Simulation summary

Crystal & System & Theory & Remark & Result \\
\hline
solid Mn(C13H9)(CO)3 (C13H9 has SMILES c1ccc2c(c1)cc1cccc[c-]12) & molecular crystal, space group P212121, 8 formula units per primitive cell & r2SCAN+rVV10//rev-vdW-DF2 & the same calculation in rev-vdW-DF2 missed its lab check on differences between like compounds & static sublimation energy without vibrational contributions 115.3 kJ mol⁻¹; sublimation enthalpy at 298 K from the static energy with a −2RT correction 110.4 kJ mol⁻¹ \\
Nd(iPr-guan)3(s) & molecular crystal, space group C2/c, 4 formula units per primitive cell & r2SCAN+rVV10//rev-vdW-DF2 & the same calculation in rev-vdW-DF2 missed its lab check on differences between like compounds & static sublimation energy without vibrational contributions 160.8 kJ mol⁻¹; sublimation enthalpy at 298 K from the static energy with a −2RT correction 155.8 kJ mol⁻¹ \\
solid C4ClF10Sb (SMILES FC(F)(F)[C](F)(F)[Sb]([Cl])[C](F)(F)C(F)(F)F) & molecular crystal, space group P21/c, 4 formula units per primitive cell & PBE0-D4//rev-vdW-DF2 & the same calculation in rev-vdW-DF2 missed its lab check on differences between like compounds; the crystal's bond lengths may be wrong, to judge by measurements & static sublimation energy without vibrational contributions 65.1 kJ mol⁻¹; enthalpy of sublimation at 298 K 60.5 kJ mol⁻¹; static sublimation energy (D4 dispersion term only) 71.9 kJ mol⁻¹ \\
sublimation 1/2 Ga2(C5H9O2)2(C4H9)4(s) → GaC13H27O2(g) (C5H9O2 has SMILES [O-]CC1CCCO1, C4H9 has SMILES [CH2-]C(C)C) & molecular crystal, space group P-1, 1 formula unit per primitive cell, hypothetical packing copied from the Al analogue & PBE0-D4//rev-vdW-DF2 & the same calculation in rev-vdW-DF2 missed its lab check on differences between like compounds & static sublimation energy without vibrational contributions 143.8 kJ mol⁻¹; enthalpy of sublimation at 298 K 139.5 kJ mol⁻¹ \\
solid Mg(C6H8B)2 (C6H8B has SMILES CB1C=C[CH-]C=C1) & molecular crystal, space group P21/c, 2 formula units per primitive cell & r2SCAN-D4//rev-vdW-DF2 & the same calculation in rev-vdW-DF2 missed its lab check on differences between like compounds & static sublimation energy without vibrational contributions 86.0 kJ mol⁻¹; enthalpy of sublimation at 298 K 80.2 kJ mol⁻¹; static sublimation energy (D4 dispersion term only) 52.2 kJ mol⁻¹ \\
solid Cr(C2HF2N)(CO)5 (C2HF2N has SMILES [C-]#[N+]C(F)F) & molecular crystal, space group P-1, 2 formula units per primitive cell & r2SCAN+rVV10//rev-vdW-DF2 & the same calculation in rev-vdW-DF2 missed its lab check on differences between like compounds & static sublimation energy without vibrational contributions 104.7 kJ mol⁻¹; enthalpy of sublimation at 298 K 98.8 kJ mol⁻¹ \\
the sublimation Nb2(OiPr)8(OMe)2(s) → Nb2(OiPr)8(OMe)2(g) & molecular crystal, space group P-1, 1 formula unit per primitive cell, hypothetical packing copied from the Ta analogue & r2SCAN-D4//rev-vdW-DF2 & the same calculation in rev-vdW-DF2 missed its lab check on differences between like compounds & static sublimation energy without vibrational contributions 125.9 kJ mol⁻¹; enthalpy of sublimation at 298 K 123.6 kJ mol⁻¹; static sublimation energy (D4 dispersion term only) 97.8 kJ mol⁻¹ \\
sublimation 1/2 Ga2(C4H11OSi)2(CH2SiMe3)4(s) → GaC12H33OSi3(g) (C4H11OSi has SMILES C[Si](C)(C)C[O-], CH2SiMe3 has SMILES C[Si](C)(C)[CH2-]) & molecular crystal, space group P-1, 2 formula units per primitive cell & PBE0-D4//rev-vdW-DF2 & the same calculation in rev-vdW-DF2 missed its lab check on differences between like compounds & static sublimation energy without vibrational contributions 171.2 kJ mol⁻¹; enthalpy of sublimation at 298 K 166.1 kJ mol⁻¹ \\
sublimation La2(C5H4Me)4(OiPr)2(s) → La2(C5H4Me)4(OiPr)2(g) & molecular crystal, space group P21/c, 2 formula units per primitive cell, hypothetical packing copied from the Y analogue & r2SCAN-D4//rev-vdW-DF2 & the same calculation in rev-vdW-DF2 missed its lab check on differences between like compounds & static sublimation energy without vibrational contributions 152.1 kJ mol⁻¹; sublimation enthalpy at 298 K from the static energy with a −2RT correction 147.2 kJ mol⁻¹; static sublimation energy (D4 dispersion term only) 95.7 kJ mol⁻¹ \\
solid Mo(C6H8N)3 (C6H8N has SMILES Cc1ccc(C)[n-]1) & molecular crystal, space group P21/c, 8 formula units per primitive cell & PBE0-D4//rev-vdW-DF2 & the same calculation in rev-vdW-DF2 missed its lab check on differences between like compounds & static sublimation energy without vibrational contributions 115.1 kJ mol⁻¹; sublimation enthalpy at 298 K from the static energy with a −2RT correction 110.1 kJ mol⁻¹; static sublimation energy (D4 dispersion term only) 113.8 kJ mol⁻¹ \\
solid FeMn(acac)3(hfac)2 & molecular crystal, space group P-1, 2 formula units per primitive cell, an ordered model of a disordered crystal & r2SCAN-D4//rev-vdW-DF2 & the same calculation in rev-vdW-DF2 missed its lab check on differences between like compounds & static sublimation energy without vibrational contributions 161.5 kJ mol⁻¹; sublimation enthalpy at 298 K from the static energy with a −2RT correction 156.5 kJ mol⁻¹; static sublimation energy (D4 dispersion term only) 102.1 kJ mol⁻¹ \\
solid C12H36AsClN2Si4 (SMILES C[Si](C)(C)N([As](Cl)N([Si](C)(C)C)[Si](C)(C)C)[Si](C)(C)C) & molecular crystal, space group Pbca, 8 formula units per primitive cell & r2SCAN+rVV10//rev-vdW-DF2 & the same calculation in rev-vdW-DF2 missed its lab check on differences between like compounds & static sublimation energy without vibrational contributions 120.2 kJ mol⁻¹; sublimation enthalpy at 298 K from the static energy with a −2RT correction 115.2 kJ mol⁻¹ \\